DFT results

[HSE06] HfNb2Mo in F-43m, Ta substituting for Hf, 1 in 8 (remark: doubtful: it includes the strain energy of another functional's geometry): substitution energy = -0.67 eV